DFT results

Task: estimate the HISS result for Sn2PtS3Se3 [P3m1].
Answer: calculated E_g 1.12 eV

Q: What does HSE06 hybrid DFT give for Sr2ZnO2ClBr [I4mm]?
A: The calculated E_g is 3.12 eV.

Q: What does DD-RSH-CAM give for BaAg2HfSe3S [P1]?
A: The calculated E_g is 2.24 eV.

Task: estimate the LAK result for Ga3P2Bi [P3m1] (constrained to the Ga3P2Sb lattice).
Answer: calculated E_g 0.00 eV

Task: estimate the HSE06 hybrid DFT result for GaAl2B2P5 [R3m].
Answer: calculated E_g 1.47 eV

Task: estimate the evGW@r²SCAN result for Ga2AlBP4 [P-42m].
Answer: calculated E_g 1.92 eV

Task: estimate the HSE12+SOC result for Ge3Si [P3m1].
Answer: calculated E_g 0.82 eV

Q: What does HSE12s give for Ti4MoRu3 [P4/mmm]?
A: The calculated E_g is 0.00 eV.

Task: estimate the B3PW91 result for Cd2Hg2SeTe3 [R3m].
Answer: calculated E_g 0.56 eV

Q: What does HSE06 hybrid DFT give for Mg4InGaSb2N8 [Pm]?
A: The calculated E_g is 2.43 eV.

Q: What does OFR2 give for Cu2FeSiSe4 [Fmm2]?
A: The calculated E_g is 0.24 eV.

Task: estimate the HSE12 result for CuAg2SbTe4 [Cmmm].
Answer: calculated E_g 0.00 eV

Task: estimate the HSE06 hybrid DFT result for TiNi2 [Fd-3m] (-0.8% uniaxial strain along [001]).
Answer: calculated E_g 0.00 eV

Q: What does BEEF-vdW give for Ga3AlSb2PN [Pm]?
A: The calculated E_g is 0.00 eV.

Task: estimate the HSE06 hybrid DFT result for Mg3ZnO4 [P-6m2] (at 1.5 GPa).
Answer: calculated E_g 4.18 eV

Q: What does r²SCAN+rVV10 give for ZrPt2S5Se [Cm]?
A: The calculated E_g is 0.53 eV.

Task: estimate the HSE06 hybrid DFT result for Ta2V3Ni [R-3m].
Answer: calculated E_g 0.00 eV

Q: What does r2SCAN meta-GGA give for InAl2N3 [I-4m2] (at 20 GPa)?
A: The calculated E_g is 2.69 eV.

Task: estimate the HSE06 hybrid DFT result for Ca2La4Pb2ON [I4/mmm].
Answer: calculated E_g 0.00 eV

Q: What does AM05 give for K4Na4SOSe2 [I4mm]?
A: The calculated E_g is 1.78 eV.

Q: What does HSE06 hybrid DFT give for ZrIrCu [Cmcm] (under 20 GPa)?
A: The calculated E_g is 0.00 eV.

Task: estimate the M08-SO result for LaHTeSe [Pm].
Answer: calculated E_g 4.18 eV

Task: estimate the HSE06 hybrid DFT result for NiSi2 [I4/mcm] (on the lattice of NiAl2).
Answer: calculated E_g 0.00 eV

Task: estimate the HSE06 hybrid DFT result for Cs2KNaOI2 [Immm] (ε_biax = +2.4% in the (001) plane, all other strains zero).
Answer: calculated E_g 2.66 eV

Q: What does HSE06 hybrid DFT give for LuScCu2O2Se2 [P4mm]?
A: The calculated E_g is 2.23 eV.

Q: What does DFT-LDA give for HfSn2O6 [R-3] (under 2 GPa)?
A: The calculated E_g is 2.32 eV.

Task: estimate the PBEsol+DMFT result for Pd4PtAg4 [I4/mmm] (-2% uniaxial strain along [001]).
Answer: calculated E_g 0.00 eV

Q: What does vdW-DF3-opt1 give for V2O5 [P-1] ([100] axis strained uniaxially by -1%)?
A: The calculated E_g is 1.71 eV.
In the lab, unstrained V2O5 (Pmmn) shows a band gap of 2.2 eV (indirect).

Task: estimate the rVV10 result for ZrBr4 [P2/c].
Answer: calculated E_g 2.58 eV

Task: estimate the TM result for Cd6TeSe5 [P31m].
Answer: calculated E_g 0.82 eV

Task: estimate the MS2 result for Sn6SSe3Te2 [Pmm2].
Answer: calculated E_g 0.00 eV

Q: What does MVS give for AgTaSe3 [Cmcm]?
A: The calculated E_g is 0.00 eV.